[MACE-MPA-0 (machine-learned potential)] Fe6ZnGe (P4/mmm, no. 123): C44 = 107.2 GPa, Hill-averaged Poisson ratio = 0.347, longitudinal wave velocity of the polycrystalline aggregate = 5.429 km s⁻¹, transverse wave speed c_T in a polycrystalline solid = 2.628 km s⁻¹, Debye temperature derived from elastic moduli = 382.4 K
[HSE06] In3AsS3 (Cm, no. 8), -0.75% biaxial strain parallel to (010): volume = 28.0 Å3/atom
[SevenNet-l3i5 (machine-learned potential)] ZrNb5Ir2 (P-4m2, no. 115): formation enthalpy = -0.40 eV atom⁻¹
[SevenNet-l3i5 (machine-learned potential)] Ti2Ni2Au (P4/mbm, no. 127): Hill shear modulus = 46.12 GPa, Young's modulus E in the Hill approximation = 126.5 GPa, C11 = 231.0 GPa, C12 = 145.0 GPa, C13 = 135.2 GPa, C33 = 190.6 GPa